DFT results

## UCdPN (space group P4/nmm, no. 129)
DFT-r2SCAN results
density: 9.01 g/cm³
energy above competing phases: 120 meV/atom
cohesive energy: 4.61 eV/atom

## Ca9Sn3Si4O16I8 (space group P1)
r2SCAN+rVV10 results
density: 4.46 g/cm³
energy above competing phases: 28 meV/atom
cohesive energy: 5.26 eV/atom

## Ti2Ag5B2 (space group P-3m1)
DFT-r2SCAN results
density: 8.28 g/cm³
energy above competing phases: 50 meV/atom
cohesive energy: 4.36 eV/atom
states at Fermi level: 0.29 per eV per atom

## W3BS8 (space group Pmc21)
r2SCAN+rVV10 results
density: 5.29 g/cm³
energy above competing phases: 26 meV/atom
cohesive energy: 5.45 eV/atom

## Ca6Al4Sb7As (space group Pm, no. 6)
DFT-r2SCAN results
density: 4.11 g/cm³
energy above competing phases: 3 meV/atom
cohesive energy: 3.53 eV/atom

## CaPtTe2Cl2 (space group P-3m1)
r2SCAN+rVV10 results
density: 5.55 g/cm³
energy above competing phases: 46 meV/atom
cohesive energy: 4.23 eV/atom

## ordered MgSe0.5S0.5 (space group R-3m, no. 166)
r2SCAN+rVV10 results
density: 3.50 g/cm³
energy above competing phases: 34 meV/atom
cohesive energy: 3.90 eV/atom

## YSiHBrF3 (space group P2/m, no. 10)
DFT-r2SCAN results
density: 2.99 g/cm³
energy above competing phases: 87 meV/atom
cohesive energy: 4.81 eV/atom